{"formula": "ilmenite-type MgSiO₃", "case": "interstitial Ni", "xc": "r2SCAN meta-GGA", "binding energy of one added Ni atom [eV]": -6.53, "volume that one added Ni atom takes up [Å³]": 15.9, "change of the cell's net moment with one Ni atom added [μB]": 0.00}
{"formula": "Hg₂CdTeSe₂", "sg": "Cmc2₁", "case": "interstitial S", "xc": "the study of a defect in HSE06 (with r²SCAN+rVV10's lattice and size correction)", "defect's donor level by HSE06, below the conduction-band bottom [eV]": 0.22, "defect's deepest level by HSE06, from the nearer band edge [eV]": 0.22}